Formula  Symmetry  Functional  Result
tetragonal Au3RhZr2  P4mm, No. 99  r²SCAN  NN Zr–Au separation 2.80 Å; NN Zr–Rh separation 2.82 Å; NN Rh–Au separation 2.85 Å; smallest gold–gold separation d_min 2.89 Å
triclinic C14H18O2  P-1, No. 2  r2SCAN+rVV10  average partial charge on carbon by Bader partitioning 0.12 e; average partial charge on hydrogen by Bader partitioning 0.04 e; average partial charge on oxygen by Bader partitioning -1.21 e
triclinic C9H13CuN4S4  P-1, No. 2  r2SCAN+rVV10  E_above_hull 241 meV per atom; atomization energy per atom 4.37 eV atom⁻¹; theoretical density 1.83 g/cc
rhombohedral Cd3Cu2P10  R3m, No. 160  HSE06  calculated E_g^dir 1.66 eV; calculated band gap with SOC 1.47 eV
orthorhombic In5Te3  Cmcm, No. 63  r2SCAN+rVV10  density of states at the Fermi level 0.32 per eV per atom
SrNiZn2  R-3m  r²SCAN  orbital-resolved DOS at E_F for Sr 4d (eV⁻¹ per Sr atom) 0.59; orbital-resolved DOS at E_F for Ni 3d (eV⁻¹ per Ni atom) 0.37; orbital-resolved DOS at E_F for Zn 3d (eV⁻¹ per Zn atom) 0.012
monoclinic C11H13BrO3  C2, No. 5  r2SCAN+rVV10  calculated energy band gap 4.22 eV
Ni5Ir3  Cmmm  r²SCAN  elastic constant C44 135 GPa; elastic constant C55 167 GPa; elastic constant C66 180 GPa